KAg3ZrSe4 (P-43m) / r²SCAN / CBM effective mass: 0.30 m_0
ZnMnSr2O2Te2 (Cm) / HSE / cell volume per atom: 24.0 Å^3/atom
Sc2Si3 (Fdd2) / vdW-DF2 (remark: doubtful: it includes the strain energy of another functional's geometry) / ΔHf: -0.32 eV/atom
IrCaKH6 (F-43m) / MACE-MPA-0 (machine-learned potential) (remark: without LO-TO splitting) / highest Γ-point phonon frequency: 1994 cm-1